First-principles data

When monoclinic AlGaO₂ [Cc, monoclinic] is calculated with B3LYP (remark: doubtful: it includes the strain energy of another functional's geometry), the E_mix (ref. GaO and AlO, both Imm2) is -62.19 meV atom⁻¹.